Calculated properties

Crystal & Symmetry & System & Theory & Result \\
\hline
Nb$_4$Ta$_3$ZrN$_8$ & P3m1, no. 156 & +0.5% biaxial strain in the (0001) plane & GGA-PBE & theoretical E$_{gap}$ 0.00 eV \\
LiAuSb & P4/nmm & - & r²SCAN & theoretical density 8.039 g cm⁻³; mean NN distance 2.791 angstrom \\